First-principles data

HSE gives the N_O–V_O center in monoclinic HfO2 (space group #14) (charge 0, spin 1/2, on the O site with 4 Hf at a mean 2.20 Å and the O site with 3 Hf at a mean 2.08 Å, about C1 symmetry, nucleus: Hf with 5 O at 2.05 to 2.25 Å and 1 N at 2.08 Å, 3.44 Å from the atom with the most spin) (remark: hardly checked against measurements for such a metal; the orbital term is left out, and may be large; the isotropic part lacks core polarization) a principal ¹⁷⁷Hf hyperfine value (smallest in size) of 27.5 MHz, a principal ¹⁷⁷Hf hyperfine value (middle in size) of 31.8 MHz and a principal ¹⁷⁷Hf hyperfine value (largest in size) of 51.7 MHz.